{"formula": "cubic GaAs", "case": "complex formed by a vacant Ga site and an O substitutional on As, charge -2, C3v symmetry", "xc": "r2SCAN", "remark": "the cell may be too small", "mean distance from O to 3 Ga neighbours (for the defect's O, 64-site cell, one k-point) [Å]": 2.014, "net spin moment [μB]": 0}